First-principles data

Fe4Pt6CoNi (P4/mmm) (at 2 GPa) was studied in DFT-HSE06, where its computed band gap equals 0.00 eV.

Al2 As8 Ga5 In1 (C2, #5) (at a pressure of 3 GPa) was studied in mBEEF, where its computed band gap equals 1.27 eV.

Within PBEsol+DMFT, Bi1 Cl6 V1 (R-3, #148) is found to have a computed band gap of 0.74 eV.

FeCo2Rh (I-4m2) (on the lattice of FeIr2Rh) was studied in DFT-HSE06, where its computed band gap equals 0.00 eV.